Computed values

HfSnSe2Te2 (space group P3m1), Cl replacing Te (Cl_{Te}) (next to 3 Sn), 1 of 8 replaced by r²SCAN+rVV10 => density of states N(E) averaged over approximately EF ± 0.4 eV 0.208 states/eV per atom
Hf2WTiO8 (space group Pm) by BEEF-vdW => density of states N(E) averaged over approximately EF ± 0.4 eV 0.478 states/eV per atom, spin polarization ratio near the Fermi energy 26.20 %, maximum local spin moment 0.494 μB